Q: What does r2SCAN shifted to the HSE06 gap give for Ba<sub>2</sub>MgB<sub>2</sub>S<sub>6</sub> in C2/m?
A: The onset of direct absorption at 1 per μm is 3.56 eV, the calculated onset above band gap is 0.83 eV, the onset of direct absorption at 10 per μm is 4.02 eV, the direct absorption at 589 nm is 0.00 per μm and the efficiency of an ideal solar cell 0.5 μm thick by direct absorption is 1.8 %.

Q: What does r2SCAN shifted to the HSE06 gap give for ScSbO<sub>3</sub> in C2/c?
A: The onset of direct absorption at 1 per μm is 4.34 eV, the calculated onset above band gap is 0.22 eV, the onset of direct absorption at 10 per μm is 4.58 eV, the direct absorption at 589 nm is 0.00 per μm and the efficiency of an ideal solar cell 0.5 μm thick by direct absorption is 0.0 %.